Computed values

Within hybrid DFT (HSE06), an oxygen interstitial adjacent to a missing silicon atom in 4H-silicon carbide (4H polytype, charge -1, spin 1/2, on the hexagonal site of Si, about Cs symmetry, nucleus: O with 2 C at 1.51 Å, part of the defect, 2.38 Å from the atom with the most spin) is found to have a ¹⁷O A_iso of -94.9 MHz, an anisotropic part b of the ¹⁷O hyperfine interaction (A∥ = a_iso + 2b) of -6.11 MHz, a quadrupolar coupling constant χ of oxygen-17 of -13.0 MHz, an EFG asymmetry parameter η of 0.84, a N↑ − N↓ in the atom's Voronoi cell of 0.049 electrons and a PAW-sphere s spin population of the atom of 0.010 electrons.
An In atom (bonded to 5 O; to 4 O without the defect; 3.40 Å from the defect) at an O vacancy (charge +2; the missing O was bonded to 1 In, 1 Ga and 1 Zn; nearest metals Zn at 2.2 Å, Ga at 3.0 Å, Zn at 3.4 Å, In at 3.4 Å and Zn at 3.4 Å) in amorphous InGaZnO4 of low density (5.24 g/cm³) was studied in LAK on r2SCAN geometries (remark: such values missed their lab check, which had only other elements; a learned potential made the glass; the structure isn't a minimum in HSE06; includes a lasting rearrangement of the glass), where its quadrupole coupling constant C_Q of ¹¹⁵In equals 239 MHz.
the gas-phase reaction Ir(CH2CHCHCH2)Cp → Ir(CH2CHCHCH)Cp + H was studied in RPBE//PBE0-D3(BJ) (remark: not checked against measurements), where its ΔH_298K of reaction equals 379.1 kJ/mol.
Within harmonic transition-state theory on rev-vdW-DF2, the bimolecular surface reaction of Al(CH3)3I and MoO2I adsorbates to Al(CH3)2I and MoO2(CH3)I adsorbates on the (321) face of molybdenum (remark: this method missed its lab check on barriers; only an estimate, as no saddle converged; further bonds break past the saddle) is found to have a log10 of the forward rate coefficient in s⁻¹ per surface site at 200 °C, for unit coverages of the reactants of -0.4, a log10 of the forward rate coefficient in s⁻¹ per surface site at 300 °C, for unit coverages of the reactants of 1.8, a log10 of the forward rate coefficient in s⁻¹ per surface site at 400 °C, for unit coverages of the reactants of 3.3 and a log10(k_rev/s⁻¹) at 300 °C, per site at unit coverages of -8.5.